Calculated properties

Task: estimate the r2SCAN result for GdF3 (P63/mmc, hexagonal).
Answer: E_form -4.36 eV atom⁻¹
In experiments on GdF3 (orthorhombic, Pnma), the formation enthalpy is -1699 kJ/mol (298 K).

Q: What does r2SCAN give for Sr(PF6)Cl (P4/nmm, tetragonal)?
A: The E_form is -3.10 eV atom⁻¹.